DFT-HSE06 gives yttrium indate (YInO3) (Pnma) (+3% biaxial strain in the (001) plane) a longest center-to-vertex distance in the In coordination polyhedron of 2.270 Å and a lattice strain Δd/d0 of the (001) planes of -2.672 %.